Computed values

Q: What does ωB97M-V//ωB97X-D3(BJ) give for gaseous Ga(SMe)3 (name: tris(methanethiolato)gallium)?
A: The Ga(4p) character of the attached electron's orbital at the anion's equilibrium geometry is 34 %, the S(3p) character of the attached electron's orbital at the anion's equilibrium geometry is 31 %, the Ga(4s) character of the attached electron's orbital at the anion's equilibrium geometry is 24 %, the proportion of the additional electron's orbital in the relaxed negative ion not described by the free atoms' occupied shells is 7 % and the r.m.s. radius of the attached electron's orbital in the geometry-optimised anion is 2.3 angstrom.

Q: What does DLPNO-CCSD(T)/CBS//B3LYP-D4 plus ωB97M-V/SMD solvation give for the aqueous cleavage of the Si-As bond of SiH2(OH)-AsH2 (a cluster model of arsenic-doped silicon) by water (+3 explicit H2O, pure H2O, direct, no adduct) (remark: this method missed its lab check)?
A: The free energy of the pre-reaction complex with respect to the isolated reactants at 25 °C is 17.2 kJ mol⁻¹, the first-step Gibbs energy barrier relative to the infinitely separated reactants (Si–O bond making, Si–As bond breaking and H transfer, 25 °C) is 84.5 kJ mol⁻¹, the relative Gibbs energy ΔG of the intermediate (bond cleaved, incoming group bound to the central atom, 25 °C, separated reactants as zero) is 59.1 kJ mol⁻¹ and the product-complex free energy at 25 °C, referenced to the free reactants is -55.0 kJ mol⁻¹.

Q: What does r2SCAN meta-GGA give for the point defect Nb_Hf in monoclinic HfO2 (space group P21/c) (M_tot = 1 μ_B at q = 0, M_tot = 2 μ_B at q = -1) (remark: the host also self-traps holes; such values missed their lab check)?
A: The luminescence band width at 0 K for capture of a hole by the defect with charge -1 is 0.52 eV.

Task: estimate the HSE06 on r²SCAN geometries result for an O atom (bonded to 2 In, 1 Ga and 1 Zn; 3.88 Å from the defect) at interstitial H (charge +1; as a hydroxyl; nearest metals In at 2.4 Å, In at 2.6 Å, In at 2.8 Å, In at 2.9 Å and In at 3.4 Å) in amorphous 3:1:2 indium-gallium-zinc oxide (remark: such values missed their lab check; a learned potential made the glass).
Answer: ¹⁷O QCC (C_Q) 2.79 MHz

Q: What does optB88-vdW//rev-vdW-DF2 give for the elementary step C5H6* → C5H5* + H* on the Al/Co-terminated (110) surface of CoAl (remark: the same calculation in rev-vdW-DF2 missed its lab check)?
A: The energy barrier for the surface reaction from the adsorbed initial state is 0.81 eV and the transition-state energy relative to the gas-phase reactant is -1.01 eV.

Q: What does transition-state theory on RPBE with r²SCAN+rVV10's prefactor give for a single adsorbed platinum atom on (100)-oriented copper strained 1.5% in biaxial tension (remark: not checked against measurements; the prefactor is assumed, and may be tenfold off)?
A: The adatom-surface atom exchange rate per path at 25 °C is 610 s⁻¹, the adatom-surface atom exchange rate per path at 100 °C is 52000 s⁻¹, the adatom-surface atom exchange rate per path at 250 °C is 8.4e+06 s⁻¹ and the adatom-surface atom exchange rate per path at 400 °C is 1.4e+08 s⁻¹.

Q: What does r²SCAN+rVV10//rev-vdW-DF2 give for the reaction RuH2(PF3)2* → RuH(PF3)2* + H* on Ru/Si-terminated CsCl-type RuSi(110) (remark: the same calculation in rev-vdW-DF2 missed its lab check)?
A: The energy barrier for the surface reaction from the adsorbed initial state is 0.40 eV.

Task: estimate the transition-state theory on ωB97M-V//r²SCAN+rVV10 result for (ethylcyclopentadienyl)(pyrrolyl)ruthenium adsorbed on a full inhibitor layer of bis(dimethylamino)dimethylsilane (bound by SiMe2(NMe2)2 + H* → SiC4H12N* + C2H7N; 2.1 per nm²) on a-SiO2 slab with 4.1 surface OH per nm² (1.45 nm² periodic slab model) (remark: not checked against measurements; one patch of a glass that a learned potential made; the slab has a lower form; with estimated vibrations).
Answer: Arrhenius Ea for molecular desorption at 250 °C 0.71 eV, log10(k_des/s⁻¹) for molecular desorption at 150 °C 9.5, log10(k_des/s⁻¹) for molecular desorption at 250 °C 11.2 and log10(k_des/s⁻¹) for molecular desorption at 350 °C 12.2

Q: What does r²SCAN+rVV10 give for Rh5 cluster on Pt(111) (minimum-energy configuration found, non-reacted with the surface) (remark: this method missed its lab check; includes a change of the slab's own moment; the program warned about an electronic state)?
A: The cluster binding energy per atom vs. separated adatoms on the surface (positive = bound) is 0.70 eV, the E_detach (one atom to an isolated adatom) is 1.02 eV, the energy per atom relative to the bulk metal is 0.93 eV, the binding energy per atom relative to free atoms (positive = bound) is 4.86 eV and the dissociation energy into adsorbed 3-atom and 2-atom clusters is 1.13 eV.

Q: What does ωB97M-V/SMD//B3LYP-D4 give for intermediate 1 in the scission of the Si-O bond of SiO2 (cluster model Si(OSiH3)2(OH)-OSiH3) by the HF2⁻ anion in an aqueous medium (3 further explicit waters, etchant at 1 mol/L, associative path; at this point: adduct)?
A: The Si(central)–O(leaving) Wiberg index is 0.54, the q_IAO(central Si) is 1.89 e, the IAO charge q(O) of the leaving atom is -1.00 e and the Wiberg bond index of the newly formed Si–F bond is 0.45.

Q: What does DD-RSH-CAM give for the point defect Sr_Zr in monoclinic ZrO2 (space group P21/c) (remark: this charge state isn't settled)?
A: The d_min(Sr–O), q = -2 is 2.28 angstrom and the Sr off-site displacement, q = -2 is 0.11 angstrom.

Task: estimate the r2SCAN meta-GGA result for Cl substituting for Ru at the metastable form of the coincidence interface of RuAl(110) with O-terminated α-quartz SiO2(0001) (substituting for Ru 0.2 Å from the interface plane, towards the SiO2, one solute atom per 1.26 nm², matched at 10:6 surface cells, rotated by 0°, SiO2 strained by 1.1% and -1%) (remark: not checked against measurements; an idealized interface, with no sites tried inside the SiO2; the partner has distorted; the clean interface may be only metastable; a lower, rearranged form isn't counted; the host has moments that may be an artifact; the interface was relaxed in a higher electronic state; the solute relaxes over 1 Å off that site).
Answer: energy of the segregated solute minus that of the solute on a substitutional site in bulk RuAl -4.70 eV

Task: estimate the r²SCAN ΔSCF on HSE06 geometries result for the mean line of the regular In atoms inside the In0.5Al0.5As in a stack of commensurately strained In0.5Al0.5As on (001) In0.5Ga0.5As (remark: one small model of the interface; the alloy is an ordered stand-in; includes this model's interface dipole).
Answer: solid-minus-gas difference in indium 3d binding energy, taken from the top of the In0.5Ga0.5As valence band for the solid and from the vacuum level for InCl3 gas -9.19 eV

Task: estimate the ωB97X-D3(BJ) result for the product complex of the gas-phase abstraction RuF5 + SiH3 → RuF4 + SiH3F (quintet).
Answer: molar entropy at 298 K and 1 bar referenced to the isolated reactants -117.0 J/(mol K), Hirshfeld partial charge summed over the first reactant's atoms -0.27 e and fragment spin population of reactant 1 3.99

Q: What does r²SCAN+SOC + Boltzmann transport with a constant relaxation time give for Ti3Rh5 (space group Pbam) (r2SCAN-optimized geometry with lattice parameters c < a < b) (remark: the same calculation in r2SCAN missed its lab check on Hall coefficients for a constant mean free path)?
A: The ordinary Hall coefficient R0 at 295 K in a weak field parallel to a (negative for electron-like carriers) is 5.54 ×10⁻¹⁰ m³/C, the ordinary RH at 295 K (H ∥ b, low-field limit, negative if electron-like) is 2.71 ×10⁻¹⁰ m³/C, the low-field ordinary RH (295 K, H ∥ c) is 6.14 ×10⁻¹⁰ m³/C and the low-field ordinary Hall constant at 295 K, averaged over field directions (positive if hole-like) is 4.79 ×10⁻¹⁰ m³/C.

Q: What does rev-vdW-DF2 with HSE06 band edges give for interstitial Pd in C (space group Fd-3m) (with the pure elements as reservoirs) (remark: a lower state may be missing; not converged with the cell's size; not checked against measurements)?
A: The formation energy ΔEf with the Fermi level at the center of the bandgap is 21.21 eV and the thermodynamically stable charge state at EF = E_VBM + Eg/2 is 0.00 e.